Simulation summary

We ran LAK on r2SCAN geometries on an O atom (bonded to 3 Ga at 1.85 to 1.92 Å) in InGaZnO4 (amorphous, low density, 5.24 g/cm³) (defect-free, quenched sample 2) (remark: such values missed their lab check; a learned potential made the glass) and found that its quadrupole coupling C_Q of ¹⁷O is 5.56 MHz.